{"formula": "Bi2 Na2 O2 S1 Se1", "sg": "P4mm, tetragonal", "xc": "LDA", "direction-averaged hole mass m_h (harmonic mean) [mₑ]": 0.737}